Q: What does r²SCAN give for neutral V$_\text{Ga}$ (4-fold site) in Ba$_{2}$Zn$_{4}$Ga$_{3}$Si (P$\bar{4}$m2) (30-atom cell, from the pure elements)?
A: The formation energy is 0.42 eV.

Task: estimate the LDA result for a neutral Nb vacancy (site 1 of 3) in NbVC (P3m1) (36-atom cell, from the pure elements) (remark: doubtful: it includes the strain energy of another functional's geometry).
Answer: formation energy 4.86 eV

Q: What does PBEsol give for neutral V$_\text{Rh}$ (7-fold site) in Sr$_{3}$Rh$_{7}$Cu$_{2}$ (C2/m) (36-atom cell, from the pure elements)?
A: The formation energy is 1.21 eV.

Task: estimate the rev-vdW-DF2 result for a neutral Cd vacancy in LiCdBO3 (P-6) (36-atom cell, from the pure elements) (remark: doubtful: it includes the strain energy of another functional's geometry).
Answer: formation energy 4.78 eV

Task: estimate the r2SCAN+rVV10 result for a neutral Ti vacancy (site 2 of 2) in NbTi3O8 (C2/m) (36-atom cell, from the pure elements).
Answer: formation energy 7.67 eV

Task: estimate the PET-OMat-S (machine-learned potential) result for neutral V$_\text{Ge}$ (site 7 of 11) in ordered Ge$_{0.6875}$Si$_{0.3125}$ (P3m1) (48-atom cell, Si-rich).
Answer: formation energy 2.26 eV

Q: What does r2SCAN+D3(BJ)-ATM give for a neutral Cu vacancy (next to 10 Cu and 2 Zn) in Cu7Zn (Fm-3m) (32-atom cell, Cu-rich)?
A: The formation energy is 1.12 eV.

Task: estimate the SevenNet-0 (machine-learned potential) result for neutral O$_\text{i}$ in Mg$_{2}$Pt$_{6}$B (P4/mmm) (36-atom cell, from the pure elements).
Answer: formation energy -0.76 eV